{"formula": "In4AuPtSr2", "sg": "#38", "xc": "DFT-r2SCAN", "optical absorption per unit volume of a small spherical particle in water between 400 and 700 nm [μm²/μm³]": 16, "optical absorption per unit volume of a small spherical particle in water between 700 and 1350 nm [μm²/μm³]": 6.1}
{"formula": "Cu3Pt2Pd4", "sg": "#12", "xc": "DFT-r2SCAN", "optical absorption per unit volume of a small spherical particle in water between 400 and 700 nm [μm²/μm³]": 17, "optical absorption per unit volume of a small spherical particle in water between 700 and 1350 nm [μm²/μm³]": 3.7}
{"formula": "SnIn3Cu8", "sg": "#160", "xc": "DFT-r2SCAN", "optical absorption per unit volume of a small spherical particle in water between 400 and 700 nm [μm²/μm³]": 12, "optical absorption per unit volume of a small spherical particle in water between 700 and 1350 nm [μm²/μm³]": 2.1}
{"formula": "ZnNi4La2Sb3", "sg": "#115", "xc": "DFT-r2SCAN", "optical absorption per unit volume of a small spherical particle in water between 400 and 700 nm [μm²/μm³]": 19, "optical absorption per unit volume of a small spherical particle in water between 700 and 1350 nm [μm²/μm³]": 8.3}